When wurtzite GaSb in P63mc is calculated with r²SCAN, the lowest optical phonon at the zone centre (negative if imaginary) is 42.35 cm⁻¹, the mean lattice thermal conductivity at 300 K is 30.07 W/(m K), the lattice thermal conductivity across the c axis at 300 K is 31.33 W/(m K) and the mean lattice thermal conductivity at 300 K with a single isotope of each element is 30.71 W/(m K). Measurements on GaSb (cubic, F-43m) find a thermal conductivity of 0.35 W/(cm K), or 35 W/(m K) (298 K) and a thermal conductivity of 0.33 W/(cm K), or 33 W/(m K) (300 K).

We ran PBEsol on Sc$_2$Mn$_3$RuSi$_4$ in C222, No. 21 (remark: doubtful: it relaxed to a cell whose proportions differ from the given one's by over 8%) and found that its energy of formation is -0.65 eV per atom.

We ran optB88-vdW on TiPt$_2$S$_2$Se$_4$ in P3m1, No. 156 (-1.5% biaxial strain parallel to (0001)) and found that its density of states within about 0.2 eV of the Fermi level is 0.220 states/eV per atom.

When SrSc2TiO6 in P-3m1 is calculated with PET-OMAD-S (machine-learned potential), the shear modulus (Hill average) is 41.87 GPa, the Young's modulus (Hill average) is 115.0 GPa, the elastic constant C11 is 197.6 GPa, the elastic constant C12 is 118.1 GPa, the elastic constant C13 is 122.7 GPa and the elastic constant C33 is 246.2 GPa.

We ran PET-MAD-S 1.6 (machine-learned potential) on InGa$_2$AlN$_2$As$_2$ in Pm, No. 6 and found that its bulk modulus is 98 GPa.

We ran PET-OMat-S (machine-learned potential) on BaPtAl$_2$ in R3m, No. 160 and found that its energy of formation is -0.70 eV per atom.

When Cs$_2$CaI$_4$ in I4/mmm, No. 139 (-0.8% biaxial strain parallel to (001)) is calculated with r²SCAN, the theoretical smallest direct gap is 4.343 eV.

When Lu$_2$Se$_3$ in C2/m, No. 12 is calculated with LDA, the volume is 25.0 Å³ per atom.

When AgCd$_2$GaTe$_4$ in Pmn2$_1$, No. 31 is calculated with MACE-MPA-0 (machine-learned potential), the energy of formation is -0.40 eV per atom.

We ran PBEsol on HSE06 bands + SOC on ordered In$_{0.5}$Ga$_{0.5}$N in P-4m2, No. 115 (at 20 GPa) and found that its electron mobility at 300 K (mean over directions) is 1673 cm²/(V s), its electron mobility at 300 K (in the basal plane) is 1697 cm²/(V s), its electron mobility at 300 K (along c) is 1627 cm²/(V s), its hole mobility at 300 K (mean over directions) is 122.8 cm²/(V s), its hole mobility at 300 K (in the basal plane) is 126.7 cm²/(V s) and its hole mobility at 300 K (along c) is 115.0 cm²/(V s).

When SrRu$_2$Si$_2$ in I4/mmm, No. 139 is calculated with PBEsol (remark: without LO-TO splitting), the top optical phonon is 397 cm⁻¹.

When MgCd$_2$Zn$_2$S$_5$ in Imm2, No. 44 (-0.5% biaxial strain parallel to (001)) is calculated with PET-OMat-S (machine-learned potential) (remark: without LO-TO splitting), the top optical phonon is 376 cm⁻¹.

When In2Ga4PSb5 in P3m1 is calculated with HSE06 (remark: doubtful: the gap is so narrow that the bands may be inverted), the mean electron mass is 0.05 electron masses.

We ran r²SCAN on La$_4$Au$_3$Ge in Pmm2, No. 25 and found that its energy of formation is -0.90 eV per atom.

We ran r2SCAN+SOC on ordered TaGe$_{0.5}$Si$_{1.5}$ in P4mm, No. 99 and found that its density of states within about 0.2 eV of the Fermi level is 0.252 states/eV per atom.

We ran PET-MAD-S 1.6 (machine-learned potential) on CdY3N in Pm-3m and found that its shear modulus (Hill average) is 59.46 GPa, its Young's modulus (Hill average) is 146.7 GPa, its elastic constant C11 is 163.4 GPa, its elastic constant C12 is 55.96 GPa, its elastic constant C44 is 63.65 GPa and its Poisson's ratio (Hill average) is 0.234.

When Ti$_4$NiGaC$_2$ in P-6m2, No. 187 is calculated with r²SCAN, the density of states within about 0.2 eV of the Fermi level is 0.449 states/eV per atom.

When LiTaO$_2$ in P6$_3$/mmc, No. 194 is calculated with PBEsol, the mean electron mass is 1.40 electron masses.

We ran MACE-MPA-0 (machine-learned potential) on Ta$_2$HfAl$_9$ in Fmmm, No. 69 (remark: without LO-TO splitting) and found that its top optical phonon is 378 cm⁻¹.

When Ga$_3$AlPAs$_3$ in R3m, No. 160 (+1.2% biaxial strain parallel to (11-20)) is calculated with HSE06 (remark: without LO-TO splitting), the top optical phonon is 378 cm⁻¹.

When MgCd$_2$S$_3$ in I-4m2, No. 119 (uniaxial [001] strain of +0.5%) is calculated with r²SCAN, the volume is 24.5 Å³ per atom.

We ran PBEsol on Hf$_2$GePtS$_8$ in C2/m, No. 12 (remark: doubtful) and found that its mean electronic relative permittivity is 11.09 and its long-wavelength refractive index (mean over directions) is 3.331.

We ran PBEsol on InPS$_2$Se$_2$ in P1, No. 1 and found that its volume is 25.6 Å³ per atom.

We ran HSE06 on Lu$_2$RuNi$_3$ in R-3m, No. 166 and found that its elastic constant C33 is 195.1 GPa, its elastic constant C44 is 38.99 GPa, its Poisson's ratio (Hill average) is 0.370, its longitudinal speed of sound in a polycrystal is 4.183 km/s, its transverse speed of sound in a polycrystal is 1.903 km/s and its elastic Debye temperature is 258.1 K.

When MnZnS$_2$ in P-4m2, No. 115 (in the MnZnSe$_2$ lattice) is calculated with rVV10, the net moment is 0.00 μB per atom.

When Pb$_4$CdSTe$_4$ in R3m, No. 160 is calculated with r²SCAN, the energy of formation is -0.51 eV per atom.

When NaAlS$_2$ in C2, No. 5 is calculated with PBEsol, the mean electron mass is 0.43 electron masses.

We ran rev-vdW-DF2 on RbRhSe$_2$ in R-3m, No. 166 and found that its energy of formation is -0.71 eV per atom.

We ran r²SCAN on In$_4$NSbPAs in Cm, No. 8 and found that its shortest distance from P to its first shell of neighbours is 2.548 Å and its longest distance from P to its first shell of neighbours is 2.593 Å.

When Pd2PtAl in P4/mmm is calculated with r²SCAN, the elastic constant C13 is 180.5 GPa, the elastic constant C33 is 238.5 GPa, the elastic constant C44 is 94.39 GPa, the Poisson's ratio (Hill average) is 0.356, the longitudinal speed of sound in a polycrystal is 4.784 km/s and the transverse speed of sound in a polycrystal is 2.261 km/s.

We ran PBEsol on HgGaAlTe$_2$Se$_2$ in C2, No. 5 and found that its energy of formation is -0.43 eV per atom.

We ran AM05 on WCu2Ag in P4/mmm and found that its density of states within about 0.2 eV of the Fermi level is 0.544 states/eV per atom and its mean Fermi velocity is 4.951 10⁵ m/s.